Computed values

orthorhombic Ti2Ag3 intermetallic in Cmcm; r²SCAN; average DOS within approximately ±0.2 eV of the Fermi level: 0.516 states/eV per atom; spin polarization P close to the Fermi level: -3.05 %; maximum local spin moment: 0.910 Bohr magnetons; E − E(I4/mmm): -55.74 meV/atom
SnSc6Te10 in R-3m, -1.5% biaxial strain in the (0001) plane; r2SCAN+D3(BJ); strain energy Es: 3.800 meV/atom; average of the two in-plane principal stresses (tension taken as positive): -1.370 GPa
tetragonal ZrIr6Al intermetallic in P4/mmm; MACE-MPA-0 (machine-learned potential); G_VRH: 129.8 GPa; Young's modulus (Voigt–Reuss–Hill average): 337.0 GPa; C11: 394.8 GPa; C12: 211.9 GPa; C13: 223.9 GPa; C33: 399.0 GPa
tetragonal ZnRb2Cl2Br2 in I4/mmm; optPBE-vdW; calculated energy gap: 2.57 eV
hexagonal CrNi3 intermetallic in P63/mmc; MEAM (force field) (remark: not the ground state); lowest optical-branch frequency at the BZ center (negative for an imaginary mode): 136.5 1/cm
monoclinic chromium tungsten nitride CrWN2 in Cm, -1.5% equibiaxial strain in (001); HSE; maximum local spin moment: 3.115 Bohr magnetons
rhombohedral cadmium indium oxide CdIn2O4 in R3m; DFT-LDA (remark: doubtful: it includes the strain energy of another functional's geometry); formation energy: -1.74 eV per atom
monoclinic cobalt palladium boride CoPdB2 in P21/c, -1% strain applied along the [010] axis; BEEF-vdW; average DOS within approximately ±0.4 eV of the Fermi level: 0.456 states/eV per atom